Fr2MoOCl5 [I4mm], neutral O vacancy, supercell of 36 atoms / DFT-PBEsol (remark: doubtful: the cell isn't fully relaxed) / total spin magnetic moment of the cell 5.925 μB / maximum site-projected spin moment 1.951 μB
Sr2SnO4 [Cmce], substitutional Rb impurity at the Sr site, substituted fraction x = 1/8 / r2SCAN+D3(BJ) / total spin magnetic moment of the cell 1 μB / maximum site-projected spin moment 0.574 μB